Simulation summary

## Cr3NbHf2N6 in P3m1, at 2.5 GPa
HSEsol results
maximum spin magnetic moment on a single atom: 2.683 μ_B

## TaMoW2Co8 in P3m1, #156
r²SCAN results
formation energy: 0.12 eV per atom

## HfZrS2Se2 in C2/m, #12
rev-vdW-DF2 results
calculated VBM–CBM gap: 0.30 eV

## MnRh5Ag2 in I4/mmm, #139, on the lattice of MnRh5Cu2
GGA-PBEsol results
density of electronic states g(E) within roughly 0.2 eV on either side of the Fermi level: 0.853 states/eV per atom
spin polarization P close to the Fermi level: 18.75 %
maximum spin magnetic moment on a single atom: 1.995 μ_B

## GaCl3 in P-1, #2
r²SCAN+D3(BJ) results
calculated VBM–CBM gap: 4.76 eV

## CdPbSSe in R3m, #160, on the lattice of MgPbSSe
GGA-PBEsol results
avg. NN distance r_NN: 2.774 angstrom
mean distance d_avg of the 6 nearest atoms from the Cd site: 2.743 angstrom

## C2H4S2 in Pna2_1, #33, +2.25% shear strain between [010] and [100]
rVV10 results
remark: doubtful: the cell may not be fully relaxed
electron effective mass m*: 2.27 m0

## W2VSe4Te2 in P3m1, #156, -1% biaxial strain in the (0001) plane
rVV10 results
magnetic moment per atom: 0.11 Bohr magnetons per atom